Simulation summary

PdNiGe₂(010) surface (No. 11), 7.0 Å film by HISS (remark: doubtful: it includes the strain energy of another functional's geometry) => specific surface energy 1.4 J m⁻²
TaWSe₂Te₂ (No. 156), neutral vacancy on the Ta sublattice (next to 6 Se), 36-atom cell by rev-vdW-DF2 (remark: doubtful: the cells may differ in a second way, such as a distortion that only some of them made, so their differences needn't come from the stated change) => DOS near EF (about ±0.4 eV) 0.411 states/eV per atom
PuCu₂Si₂(100) surface (No. 139), 3.9 Å film by PBEsol+SOC (remark: not the ground state) => net magnetization 1.0 μB per atom
HfZr₂Rh₂NiAl₃ (No. 8) by N12-SX => DOS near EF (about ±0.4 eV) 0.387 states/eV per atom